compound & symmetry & functional & optical reflectivity R at 450 nm [%] & optical reflectivity R at 550 nm [%] & optical reflectivity R at 633 nm [%] & optical reflectivity R at 650 nm [%] \\
\hline
monoclinic barium palladium silver antimonide (Ba$_{2}$Pd$_{6}$AgSb) & C2/m & DFT-r2SCAN & 51 & 53 & 52 & 52 \\
orthorhombic intermetallic Ni$_{5}$PtZn$_{6}$ & Cmmm & DFT-r2SCAN & 46 & 57 & 61 & 61 \\
rhombohedral strontium phosphide (Sr$_{2}$P) & R$\bar{3}$m & r²SCAN+rVV10 & 29 & 25 & 18 & 18 \\
orthorhombic intermetallic Zr$_{2}$Ni$_{2}$In & Cmmm & DFT-r2SCAN & 50 & 51 & 51 & 50 \\
hexagonal intermetallic ZrRhZn & P$\bar{6}$2m & DFT-r2SCAN & 56 & 49 & 47 & 47 \\
HfRhPdCu & F-43m & DFT-r2SCAN & 48 & 48 & 53 & 55 \\
Pd7Sn & Fm-3m & DFT-r2SCAN & 55 & 65 & 67 & 68 \\
tetragonal intermetallic Sc$_{2}$AgIn & P4/mmm & DFT-r2SCAN & 43 & 48 & 52 & 52 \\
orthorhombic intermetallic LaMg$_{2}$Bi$_{3}$ & Pmc2$_{1}$ & r²SCAN+rVV10 & 49 & 50 & 50 & 50 \\
hexagonal neodymium palladium arsenide (NdPdAs) & P6$_{3}$/mmc & DFT-r2SCAN & 36 & 48 & 51 & 50 \\
monoclinic zirconium iridium silicide (Zr$_{2}$IrSi) & P2$_{1}$/m & DFT-r2SCAN & 43 & 51 & 54 & 55 \\
orthorhombic intermetallic Sc$_{2}$Ir$_{2}$Zn & Immm & DFT-r2SCAN & 46 & 45 & 48 & 49 \\
monoclinic ScTa$_{6}$C$_{3}$S$_{6}$ & C2/m & DFT-r2SCAN & 31 & 33 & 36 & 38 \\
TiV2W5 & I4/mmm & DFT-r2SCAN & 55 & 56 & 58 & 58 \\
monoclinic intermetallic Y$_{4}$Mg$_{3}$Cu$_{2}$ & C2/m & DFT-r2SCAN & 47 & 53 & 56 & 57 \\
rhombohedral CaYTeSe & R3m & r²SCAN+rVV10 & 18 & 11 & 10 & 12 \\
tetragonal La$_{5}$SiTe$_{4}$ & I4/m & r²SCAN+rVV10 & 26 & 25 & 24 & 25 \\
monoclinic scandium iridium silicide (Sc$_{2}$IrSi) & P2$_{1}$/m & DFT-r2SCAN & 45 & 47 & 51 & 51 \\
monoclinic intermetallic Zr$_{2}$PtAu & P2$_{1}$/m & DFT-r2SCAN & 43 & 51 & 54 & 54 \\
Fe3Rh4Ge & P4/mmm & DFT-r2SCAN & 64 & 63 & 62 & 63 \\
orthorhombic intermetallic AgIn$_{2}$ & Cmmm & DFT-r2SCAN & 82 & 83 & 82 & 81 \\
cubic intermetallic LuNi$_{4}$Cd & F$\bar{4}$3m & DFT-r2SCAN & 46 & 62 & 67 & 68 \\
Hf2Ni3IrSi4 & P-4m2 & DFT-r2SCAN & 49 & 48 & 48 & 48 \\
orthorhombic lanthanum molybdenum carbide (La$_{2}$MoC$_{2}$) & Pnma & DFT-r2SCAN & 40 & 41 & 46 & 47 \\